Within r²SCAN+rVV10, Gd2SnI2 (gadolinium tin iodide) [No. 164] is found to have a bulk modulus B of 24 GPa. Within r²SCAN+DMFT at 600 K with no U on the anions, paramagnetic, from the conductivity under 0.5 eV, ScTi4N4 [I4/m] (double counting: following, bands: r2scan, kelvin: 600, wavelength: 633) is found to have a plasma energy from the DMFT conductivity integrated up to 0.5 eV of 4.37 eV. Within DFT (r2SCAN), beta-ZnB4O7 is found to have a net magnetic moment μ of 0.00 μB per atom. A (112) slab of Sr-Pd-In compound SrPdIn [No. 62] was studied in DFT (r2SCAN), where its surface formation energy equals 0.78 J m⁻². 1T-TaSe2 [P-3m1] was studied in r²SCAN+rVV10, where its mass per unit volume equals 8.49 g/cm^3, its cohesion energy equals 5.49 eV/atom and its N(EF) equals 0.53 per eV per atom. Experimentally, TaSe2 (P-3m1) has a density of 8.569 g/cm³ (1T). Within DFT (r2SCAN), CuPt-ordered GaAlAs2 is found to have a BTE-calculated LTC along the a axis at 300 K using r2SCAN of 46.22 W/(m·K), a r2SCAN lattice thermal conductivity κL in the b direction at 300 K from the phonon Boltzmann equation of 46.22 W/(m·K), a phonon thermal conductivity along the c axis at 300 K from r2SCAN Boltzmann transport calculations of 39.27 W/(m·K), a r2SCAN BTE mean free path Λ50 at 50% thermal conductivity accumulation at 300 K of 187.0 nm, a lattice contribution to the thermal conductivity at 300 K (directional average, single isotope per element, r2SCAN + BTE) of 44.78 W/(m·K) and a proportion of heat-carrying phonon scattering due to four-phonon interactions in an r2SCAN BTE calculation at 300 K of 10.1 %. Experiment gives Al0.5Ga0.5As (alloy, F-43m) a thermal conductivity of 11 W/(m K) (alloy). the Ca-Mg-Sn compound Ca4MgSn3 [No. 140] was studied in r²SCAN+rVV10, where its formation enthalpy equals -0.73 eV/atom. the Ca-Gd-Bi compound Ca4GdBi3 [No. 162] was studied in DFT (r2SCAN), where its bulk modulus B equals 39 GPa. Mg2TiO4 [P4122] was studied in DFT (r2SCAN), where its mass per unit volume equals 3.55 g/cm^3, its E_hull (compound itself excluded from the hull) equals 5 meV atom⁻¹ and its cohesion energy equals 5.94 eV/atom. In experiments on it, the density is 3.52 g/cm³ (tetragonal). Within r²SCAN+rVV10, without spin-orbit coupling, over all directions, Ca3BN3 [No. 123] is found to have an electron effective mass of 0.41 mₑ. Within phonons alone in r²SCAN, at 300 K, Sc4ZrN5 (scandium zirconium nitride) [No. 87] (spin-orbit: if heavy) is found to have a resistivity due to electron-phonon scattering at 300 K of 11.82 μΩ·cm and an electron mean free path λ at 300 K (r2SCAN, with any SOC correction) of 17.2 nm. CaAl2O4 (calcium aluminum oxide) [No. 227] was studied in hybrid DFT (HSE06), where its κL along the highest-κL direction (BTE, HSE06, 300 K) equals 8.44 W/(m·K).